First-principles data

AgSrTeF in P4/nmm, No. 129, (100)-oriented surface, 4.3 Å film by LDA -> ionization potential (IP) 4.00 eV
Ba2AuTe2F2 in P-4m2, Br substituting for Te, 1 in 8 by HSE06 -> electronic DOS in a window of about ±0.4 eV centered on the Fermi energy 0.307 states/eV per atom
ZrSiO4 in Pmn21, No. 31 by MS2 (remark: doubtful: it includes the strain energy of another functional's geometry) -> formation energy -2.77 eV atom⁻¹ [measured: ZrSiO4 (zircon, I41/amd): formation enthalpy -3.5125 eV/atom]
Ni5Pt3Ge5Si3 in Cm, No. 8 by HSE06 -> electronic DOS in a window of about ±0.4 eV centered on the Fermi energy 0.244 states/eV per atom
AuGaTe2 in P1, Cd substituting for Ga (next to 1 Au and 4 Te), 1 in 8 by optB88-vdW (remark: doubtful: it includes the strain energy of another functional's geometry) -> substitution energy 0.14 eV
GaSrSi in I41md, No. 109, neutral Ga monovacancy, 30-atom cell by AM05 -> electronic DOS in a window of about ±0.4 eV centered on the Fermi energy 0.431 states/eV per atom
CdCu2SiS4 in Pmn21, No. 31, Hf-for-Cu substitution, 1 in 8 by HSE06 (remark: doubtful: it includes the strain energy of another functional's geometry) -> substitution energy 2.00 eV
SrMgAg in P4/nmm, (100) surface, 11.3 Å film by r²SCAN -> surface formation energy 0.65 J/m2